Computed values

InAlTe2 in Cm, +3% axial strain in the [100] direction by DFT-LDA -> calculated Eg 0.56 eV
dhcp Al by MS2 -> calculated Eg 0.00 eV [expt.: Al (phase not stated): band gap = 0 eV (a metal, no gap)]